First-principles data

We ran r2SCAN+rVV10 on Rb3AsSe16 (No. 203) and found that its convex hull distance ΔE_hull is 0.0 meV/atom, its atomisation energy per atom is 2.85 eV per atom and its crystallographic density D_x is 4.58 g cm⁻³.